Simulation summary

perovskite SrTiO3 with 1 Zn for Ti and 2 Ta for Ti in 8 formula units, lowest arrangement found, stress-free, space group P1, pseudocubic axes a ≤ b ≤ c by DFT (PBEsol) (remark: not checked against measurements; omits the quantum motion that keeps real SrTiO3 non-polar; includes local shifts around the defects) -> average Ti polar off-centering along a 0.005 Å, average Ti polar off-centering along b 0.012 Å, avg. Ti polar shift ∥ c 0.096 Å